We ran RPBE on Sc$_4$LiO$_5$ (001) (I4/m, tetragonal) (remark: on (001), next to Sc) and found that its E$_a$(H$_2$(g) dissociative adsorption, RPBE) is 0.12 eV, its RPBE energy of the H$_2$ dissociation transition state relative to the gas-phase molecule and clean surface is 0.12 eV and its RPBE dissociative adsorption energy of H$_2$ (adjacent fragments) is -1.02 eV.
We ran RPBE on the (112) surface of TmPtGa5 (P4/mmm) (remark: on (112), nearest to Pt) and found that its E$_a$(H$_2$(g) dissociative adsorption, RPBE) is 0.487 eV.
We ran RPBE on the (102) surface of Pt2ZnAl (P4/mmm) (remark: on (102), next to Pt) and found that its E$_a$(H$_2$(g) dissociative adsorption, RPBE) is 0.51 eV, its RPBE energy of the H$_2$ dissociation transition state relative to the gas-phase molecule and clean surface is 0.51 eV and its RPBE dissociative adsorption energy of H$_2$ (adjacent fragments) is -0.17 eV.
We ran RPBE on the (100) surface of antiperovskite Sc3InN (Pm-3m) (remark: on the Sc2N side of (100), next to Sc) and found that its E$_a$(H$_2$(g) dissociative adsorption, RPBE) is 0.16 eV, its ΔE‡(H$_2$* dissociation, RPBE) is 0.34 eV, its RPBE energy of the H$_2$ dissociation transition state relative to the gas-phase molecule and clean surface is 0.16 eV and its RPBE dissociative adsorption energy of H$_2$ (adjacent fragments) is -1.31 eV.
When CrB-type strontium monosilicide (010) is calculated with RPBE (remark: on (010), next to Si and Sr), the E$_a$(H$_2$(g) dissociative adsorption, RPBE) is 0.38 eV, the RPBE energy of the H$_2$ dissociation transition state relative to the gas-phase molecule and clean surface is 0.38 eV and the RPBE dissociative adsorption energy of H$_2$ (adjacent fragments) is 0.03 eV.
We ran RPBE on CuPd$_5$Mg$_2$ (201) (Pbam, orthorhombic) (remark: on (201), nearest to Pd) and found that its E$_a$(H$_2$(g) dissociative adsorption, RPBE) is 0.04 eV.
We ran RPBE on Ga$_2$MgSiAs$_4$ (102) (I-42m, tetragonal) (remark: on (102), next to As and Ga) and found that its E$_a$(H$_2$(g) dissociative adsorption, RPBE) is 0.69 eV, its RPBE energy of the H$_2$ dissociation transition state relative to the gas-phase molecule and clean surface is 0.69 eV and its RPBE dissociative adsorption energy of H$_2$ (adjacent fragments) is -0.01 eV.
When the (001) surface of Ta2NbAu2 (I4/mmm) is calculated with RPBE (remark: on (001), nearest to Au), the E$_a$(H$_2$(g) dissociative adsorption, RPBE) is 0.56 eV and the RPBE energy of the H$_2$ dissociation transition state relative to the gas-phase molecule and clean surface is 0.56 eV.
We ran RPBE on Pd$_2$Ca$_3$AsP$_2$ (001) (Cmcm, orthorhombic) (remark: on the CaPd side of (001), nearest to Pd) and found that its E$_a$(H$_2$(g) dissociative adsorption, RPBE) is 0.12 eV.
When the (11-21) surface of TmMgAu (P-62m) is calculated with RPBE (remark: on the TmAu side of (11−21), next to Tm), the E$_a$(H$_2$(g) dissociative adsorption, RPBE) is 0.153 eV and the RPBE energy of the H$_2$ dissociation transition state relative to the gas-phase molecule and clean surface is 0.15 eV.
We ran RPBE on the (31-1) surface of Rh2In5 (C2/m) (remark: on (31−1), nearest to Rh) and found that its E$_a$(H$_2$(g) dissociative adsorption, RPBE) is 0.302 eV.
We ran RPBE on Hf$_2$YN$_3$ (10-12) (P-3m1, trigonal) (remark: on (10−12), next to N and Y) and found that its E$_a$(H$_2$(g) dissociative adsorption, RPBE) is 0.49 eV, its RPBE energy of the H$_2$ dissociation transition state relative to the gas-phase molecule and clean surface is 0.49 eV and its RPBE dissociative adsorption energy of H$_2$ (adjacent fragments) is 0.11 eV.
When Heusler Zn$_2$AuAg (110) is calculated with RPBE (remark: on (110), nearest to Zn), the E$_a$(H$_2$(g) dissociative adsorption, RPBE) is 1.36 eV, the RPBE energy of the H$_2$ dissociation transition state relative to the gas-phase molecule and clean surface is 1.36 eV and the RPBE dissociative adsorption energy of H$_2$ (adjacent fragments) is 0.87 eV.
We ran RPBE on Pd$_2$ErSi$_2$ (112) (I4/mmm, tetragonal) (remark: on (112), next to Pd) and found that its E$_a$(H$_2$(g) dissociative adsorption, RPBE) is 0.51 eV and its RPBE energy of the H$_2$ dissociation transition state relative to the gas-phase molecule and clean surface is 0.51 eV.
We ran RPBE on the (100) surface of rock-salt ZrN (Fm-3m) (remark: on (100), next to Zr) and found that its E$_a$(H$_2$(g) dissociative adsorption, RPBE) is 0.80 eV, its RPBE energy of the H$_2$ dissociation transition state relative to the gas-phase molecule and clean surface is 0.80 eV and its RPBE dissociative adsorption energy of H$_2$ (adjacent fragments) is 0.35 eV.